Calculated properties

ScAl (Pm$\bar{3}$m), Cd solute, rich limits from the elemental reference phases or the onset of spontaneous vacancy formation, neglecting secondary compound phases
functional: r2SCAN
remark: this method missed its lab check; this route is in doubt
activation energy for Sc-vacancy-mediated diffusion at equilibrium under Sc-rich conditions, referenced to the most stable site: 4.62 eV
activation energy for Al-vacancy-mediated diffusion at equilibrium under Sc-rich conditions, referenced to the most stable site: 3.23 eV
activation energy for Sc-vacancy-mediated diffusion at equilibrium under Al-rich conditions, referenced to the most stable site: 1.68 eV
activation energy for Al-vacancy-mediated diffusion at equilibrium under Al-rich conditions, referenced to the most stable site: 4.23 eV